Simulation summary

With hybrid DFT (HSE06), we obtain for Cu$_{\mathrm{In}}$ in bixbyite In$_2$O$_3$ (charge +1, spin 3/2, on the In site with 6 O at a mean 2.18 Å, about C1 symmetry, nucleus: In with 5 O at 2.09 to 2.18 Å, 3.49 Å from the atom with the most spin) (remark: the ground state is unsure; the isotropic part lacks core polarization) a ¹¹⁵In isotropic hyperfine constant of -88.0 MHz and an axial hyperfine parameter b for indium-115 (with A∥ = a + 2b) of 0.92 MHz.
Calculations on C$_{\mathrm{i}}$-In$_{\mathrm{Si}}$ in Si (charge 0, spin 1/2, about Cs symmetry, nucleus: In with 5 Si at 2.54 to 3.02 Å, part of the defect, 3.92 Å from the atom with the most spin) with r2SCAN on HSE06 geometries (remark: sensitive to the k-mesh; rough, as it's sensitive to the k-mesh; the isotropic part lacks core polarization; in a test radical the isotropic part was over 25% off the all-electron value) yield a ¹¹⁵In isotropic hyperfine constant of -3.39 MHz and an axial hyperfine parameter b for indium-115 (with A∥ = a + 2b) of 0.60 MHz.